First-principles data

* orthorhombic Mg$_{3}$In$_{2}$Ga in Cmmm: r2SCAN average QTAIM charge of Mg 1.46 e, average QTAIM charge of In -1.39 e, average QTAIM charge of Ga -1.59 e
* Li3MnPtO6 in C2: HSE06 calculated minimum vertical gap between the valence and conduction bands 0.74 eV
* monoclinic C$_{16}$H$_{20}$O$_{2}$P$_{2}$ in P2$_{1}$/c: r2SCAN+rVV10 shifted to the HSE06 gap refractive index n (λ → ∞) 1.83, high-frequency dielectric constant ε$_{∞}$ 3.34, refractive index at 589 nm 1.91, birefringence Δn at long wavelengths 0.342, birefringence Δn at 589 nm 0.440, ν$_{d}$ 12
* triclinic BaAg$_{2}$GaF$_{8}$ in P-1: r2SCAN hole effective mass along a direction 28° from [101] 7.1 m_e, hole effective mass along a direction 4° from [10−1] 19 m_e, effective hole mass at 13 degrees from the direction perpendicular to the a–c plane 25 m_e
* orthorhombic OF$_{2}$ (oxygen difluoride) in Pnma: r2SCAN+rVV10 electron band mass 2.30 m_e
* Cs2N2Te in R-3m: r2SCAN+rVV10 shifted to the HSE06 gap ordinary-ray index of refraction at a wavelength of 589 nm 2.43, refractive index for 589 nm light polarised parallel to the c-axis 2.35
* ThAu2P2 in P-3m1: r2SCAN density of states effective mass for electrons 1.5 m_e, effective density of states in the conduction band at 300 K 4.5e+19 cm^-3, E$_{CB2}$ − E$_{CB1}$ 0.15 eV, hole mass 0.28 m_e, valence-band density-of-states effective mass 0.65 m_e, effective density of states in the valence band at 300 K 1.3e+19 cm^-3
* orthorhombic SrAgAu$_{2}$Ge in Imm2: r2SCAN unscreened free-electron (Drude) plasma energy 4.97 eV, lowest unscreened intraband plasma energy over electric-field directions 4.51 eV, energy of the lowest-lying plasmon 10.73 eV, plasmonic figure of merit −ε′/ε″ at 633 nm 0.29, solar energy absorption of an opaque layer 40 %, light transmittance τ$_{v}$ of a 10 nm layer 32 %
* Na2TlCdF8 in Pmmm: r2SCAN nearest-neighbour bond length d(Tl–F) 2.25 Å, nearest-neighbour bond length d(Cd–F) 2.27 Å, nearest-neighbour bond length d(Na–F) 2.37 Å
* tetragonal SrPaMo$_{2}$O$_{8}$ in I-4: r2SCAN+U average Bader volume of Sr 14.7 Å³, average Bader volume of Pa 15.2 Å³, average Bader volume of Mo 11.4 Å³, average Bader volume of O 13.2 Å³
* monoclinic LaLu$_{3}$S$_{6}$ in P2$_{1}$/m: r2SCAN modulus of rigidity 39.6 GPa, Young's modulus 102 GPa, Poisson coefficient 0.28, density 6.20 g/cm³, B 78.4 GPa, universal anisotropy 0.19
* CaBi2NpO8 in Cmmm: r2SCAN local magnetic moment on Np 1.04 Bohr magnetons
* tetragonal HfRhPtIn in I-4m2: r2SCAN reflectance (λ = 450 nm) 47 %, reflectance (λ = 550 nm) 56 %, reflectance (λ = 633 nm) 53 %, reflectance (λ = 650 nm) 53 %
* tetragonal Hf$_{4}$Co$_{4}$Ge$_{7}$ in I4/mmm: r2SCAN density of electronic states at ε$_{F}$ 0.46 per eV per atom
* triclinic Ag$_{2}$MnAuCl$_{8}$ in P-1: r2SCAN+U formation energy relative to the convex hull 33 meV atom⁻¹, density 4.34 g/cm³, formation energy with SOC -0.770 eV/atom
* CuNb2O6 in C2/m: r2SCAN+U avg. spin mag. moment per Cu (own + induced) 1 Bohr magnetons
* PbZnVO4(OH) in Pnma: HSE06 calculated minimum vertical gap between the valence and conduction bands 4.12 eV, calculated band gap with SOC 4.01 eV, calculated lowest direct bandgap including spin-orbit interaction 4.01 eV
* RbHfSe3 in C2/m: r2SCAN+rVV10 shifted to the HSE06 gap refractive index at 589 nm at 48° to the c axis 2.21, n (λ = 589 nm, E at 19° to a) 2.59, n$_{b}$(589 nm) 2.89
* orthorhombic SrTeO$_{3}$ (strontium tellurite) in Pnma: r2SCAN nearest-neighbour bond length d(Te–O) 1.87 Å, nearest-neighbour bond length d(Sr–O) 2.50 Å
* Hf6CrSb2 in P-62m: r2SCAN magnitude of m$_{s}$(Cr) with SOC 2.31 Bohr magnetons, spin contribution to the total magnetic moment with SOC 2.58 μB per formula unit
* TiV4Al5 in P4/mmm: r2SCAN calculated band gap E$_{g}$ 0.00 eV
* triclinic C$_{14}$H$_{12}$Cl$_{6}$Si$_{2}$ in P-1: r2SCAN+rVV10 K$_{0}$ 10 GPa
* tetragonal SrSc$_{2}$Pt$_{2}$ in I4/mmm: r2SCAN plasma frequency 2.98 eV, rms band velocity at the Fermi level 4.01 ×10⁵ m/s, product of electrical resistivity ρ and carrier mean free path λ 23.8 ×10⁻¹⁶ Ω m², ħω_p,min 2.91 eV, largest principal plasma frequency 3.01 eV, product of resistivity and electron mean free path along the most favourable axis 22.5 ×10⁻¹⁶ Ω m²
* tetragonal Fe$_{3}$Rh$_{4}$Si in I4/mmm: r2SCAN logarithmic volume derivative of the magnetic moment 0.32, B 220 GPa